Formula & Space group & Theory & Remark & Conduction-band effective mass [m0] \\
\hline
MgZn7SSe7 & P3m1 & PBEsol+U & - & 0.12 \\
monoclinic HfZrSnS$_6$ & Cm & mBEEF & - & 0.64 \\
CaZnPH & R-3m & PBEsol & - & 0.42 \\
rhombohedral Ba$_2$BN$_2$H & R$\bar{3}$m & PBEsol & doubtful & 0.95 \\